First-principles data

## Ru(10-15) with adsorbed CH₃C(CH₂)CH₃
RPBE//rev-vdW-DF2 results
remark: the same calculation in rev-vdW-DF2 missed its lab check on binding energies
harmonic ΔG_ads at 200 °C, 10 Pa: 0.54 eV
harmonic ΔG_ads at 300 °C, 10 Pa: 0.80 eV
harmonic ΔG_ads at 400 °C, 10 Pa: 1.05 eV

## C2H6 adsorbed on Si-terminated hexagonal MoSi2(10-11)
rev-vdW-DF2 results
remark: this method missed its lab check on binding energies
harmonic ΔG_ads at 200 °C, 10 Pa: 0.70 eV
harmonic ΔG_ads at 300 °C, 10 Pa: 0.88 eV
harmonic ΔG_ads at 400 °C, 10 Pa: 1.06 eV

## Ir(111) with adsorbed ZnCl₂
optB88-vdW//rev-vdW-DF2 results
remark: the same calculation in rev-vdW-DF2 missed its lab check on binding energies
harmonic ΔG_ads at 200 °C, 10 Pa: -0.58 eV
harmonic ΔG_ads at 300 °C, 10 Pa: -0.34 eV
harmonic ΔG_ads at 400 °C, 10 Pa: -0.11 eV

## Mo(111) with adsorbed MoO₂F₂
RPBE//rev-vdW-DF2 results
remark: the same calculation in rev-vdW-DF2 missed its lab check on binding energies
harmonic ΔG_ads at 200 °C, 10 Pa: -2.41 eV
harmonic ΔG_ads at 300 °C, 10 Pa: -2.11 eV
harmonic ΔG_ads at 400 °C, 10 Pa: -1.82 eV

## Al(CH3CH(CH2)CH3)2Cl adsorbed on Al/Ir-terminated IrAl(110)
r2SCAN+rVV10//rev-vdW-DF2 results
remark: the same calculation in rev-vdW-DF2 missed its lab check on binding energies; an adsorbate has partly split
harmonic ΔG_ads at 200 °C, 10 Pa: -1.22 eV
harmonic ΔG_ads at 300 °C, 10 Pa: -0.91 eV
harmonic ΔG_ads at 400 °C, 10 Pa: -0.61 eV

## CH4 adsorbed on Co/Si-terminated CoSi2(110)
rev-vdW-DF2 results
remark: this method missed its lab check on binding energies
harmonic ΔG_ads at 200 °C, 10 Pa: 0.65 eV
harmonic ΔG_ads at 300 °C, 10 Pa: 0.80 eV
harmonic ΔG_ads at 400 °C, 10 Pa: 0.95 eV

## Al(CH₂CHCH₂)(C₂H₅)₂ adsorbed on the Al/Rh-terminated RhAl(110) surface
r2SCAN+rVV10//rev-vdW-DF2 results
remark: the same calculation in rev-vdW-DF2 missed its lab check on binding energies
harmonic ΔG_ads at 200 °C, 10 Pa: -1.15 eV
harmonic ΔG_ads at 300 °C, 10 Pa: -0.83 eV
harmonic ΔG_ads at 400 °C, 10 Pa: -0.51 eV

## CH₃C(CH₃)O adsorbed on the (110) facet of Al₃Ti with Al as the terminating layer
r2SCAN+rVV10//rev-vdW-DF2 results
remark: the same calculation in rev-vdW-DF2 missed its lab check on binding energies
harmonic ΔG_ads at 200 °C, 10 Pa: 0.19 eV
harmonic ΔG_ads at 300 °C, 10 Pa: 0.48 eV
harmonic ΔG_ads at 400 °C, 10 Pa: 0.76 eV

## atomic Cl adsorbed on Si-terminated MnP-type RhSi(011) (axes b < a < c)
optB88-vdW//rev-vdW-DF2 results
remark: the same calculation in rev-vdW-DF2 missed its lab check on binding energies
harmonic ΔG_ads at 200 °C, 10 Pa: -2.66 eV
harmonic ΔG_ads at 300 °C, 10 Pa: -2.46 eV
harmonic ΔG_ads at 400 °C, 10 Pa: -2.26 eV

## Si2H6 adsorbed on Si-terminated tetragonal WSi2(112)
r2SCAN+rVV10//rev-vdW-DF2 results
remark: the same calculation in rev-vdW-DF2 missed its lab check on binding energies
harmonic ΔG_ads at 200 °C, 10 Pa: 0.71 eV
harmonic ΔG_ads at 300 °C, 10 Pa: 0.92 eV
harmonic ΔG_ads at 400 °C, 10 Pa: 1.13 eV

## CH₃OH adsorbed on the Co/Si-terminated CoSi(100) surface
rev-vdW-DF2 results
remark: this method missed its lab check on binding energies
harmonic ΔG_ads at 200 °C, 10 Pa: 0.38 eV
harmonic ΔG_ads at 300 °C, 10 Pa: 0.61 eV
harmonic ΔG_ads at 400 °C, 10 Pa: 0.84 eV

## Cu(111) with adsorbed C₂H₆
r2SCAN+rVV10//rev-vdW-DF2 results
remark: the same calculation in rev-vdW-DF2 missed its lab check on binding energies
harmonic ΔG_ads at 200 °C, 10 Pa: 0.64 eV
harmonic ΔG_ads at 300 °C, 10 Pa: 0.82 eV
harmonic ΔG_ads at 400 °C, 10 Pa: 1.00 eV